Computed values

Calculations on rhombohedral LiMoO$_2$ in R$\bar{3}$m (at 600 K) with r2SCAN+U yield a lattice thermal conductivity within one 100 nm grain (a) of 3.7 W/(m K), a lattice thermal conductivity within one 100 nm grain (b) of 3.7 W/(m K) and a lattice thermal conductivity within one 100 nm grain (c) of 2.0 W/(m K). Calculations on tetragonal Mg$_2$SnSiP$_4$ in I$\bar{4}$ (at 600 K) with DFT (r2SCAN) yield a cubic forces at classical thermal displacements percent of harmonic of 24, a four phonon percent of heat carrying phonons scattering of 12 and a tunnelling percent of conductivity of 2. With DFT (r2SCAN), we obtain for monoclinic Ag$_3$Mg$_2$PtO$_6$ in C2/m (at 300 K) a frequency below which heat is carried in 100 nm grains (50%) of 98 cm-1 and a frequency below which heat is carried in 100 nm grains (90%) of 266 cm-1. With DFT (r2SCAN), we obtain for monoclinic Al$_4$TiO$_8$ in C2/m a strongest Raman line of 895 cm-1, a strongest Raman line percent of area of 32, a strongest Raman line efficiency of 67 ×10⁻⁹ per cm per sr, a total Raman efficiency of 210 ×10⁻⁹ per cm per sr and a mean electronic permittivity of 3.48. With r2SCAN+U and HSE06, we obtain for FeF3 in Pm-3m a highest polar longitudinal frequency of 685 cm-1. Calculations on orthorhombic divanadium carbide in Pbcn with DFT (r2SCAN) yield a percent change of axes for 1 percent of volume (a) of 0.36, a percent change of axes for 1 percent of volume (b) of 0.30 and a percent change of axes for 1 percent of volume (c) of 0.34. Calculations on tetragonal Ag$_2$GaAlSe$_4$ in I$\bar{4}$ with r2SCAN and r2SCAN+rVV10 yield an electronic permittivity of 6.86, an ionic permittivity of 2.46, a refractive index of 2.62, a birefringence of 0.052, a reflectance below the gap of 0.200 and an electronic polarisability of 30.8 Å³ per formula unit. With r2SCAN with spin–orbit coupling, we obtain for holes in orthorhombic Sr$_2$MgCrN$_4$ in Pmmn (remark: The undoped crystal's own electrons and holes change the coefficient by 10 μV/K or more up to 10¹⁸ per cm³ at 900 K, and the second set's often at heavier doping and lower temperature too. Those values hang on the gap, and on giving electrons and holes the same relaxation time. r2SCAN usually makes a gap too narrow. HSE06 gives these bands a gap of 1.97 eV) a Seebeck coefficient at 900 K (doping 1e+18 per cm³) of 643 μV/K, a Seebeck coefficient at 900 K (doping 1e+19 per cm³) of 593 μV/K, a Seebeck coefficient at 900 K (doping 1e+20 per cm³) of 398 μV/K and a Seebeck coefficient at 900 K (doping 1e+21 per cm³) of 210 μV/K.